1. 5-layer stack of H-MoTe2 in AbA CaC AbA BcB CaC stacking, sites lettered from the bottom, anions in capitals: rev-vdW-DF2 (remark: not checked against measurements; sensitive to the choice of valence shells) interplanar spacing across the van der Waals gap between layers 1 and 2 from the bottom 3.442 Å, interplanar spacing across the van der Waals gap between layers 2 and 3 from the bottom 3.443 Å, interplanar spacing across the van der Waals gap between layers 3 and 4 from the bottom 3.439 Å, interplanar spacing across the van der Waals gap between layers 4 and 5 from the bottom 3.439 Å